With r2SCAN+rVV10, we obtain for a surface Ru atom (bonded to H and 9 Ru; level with the adsorbate-free surface's top heavy atom; one of 2 alike) beside intact adsorbed SiMe3(NHSiMe3) on adsorbate-free Ru(0001) (adsorbate coverage of 0.99 per nm²) (remark: at best metastable, as a reacted form is lower) a bond length d(Ru-H) of 2.03 Å, a shortest Ru–Ru bond of 2.60 Å and a maximum bond distance r_max(Ru–Ru) of 2.73 Å.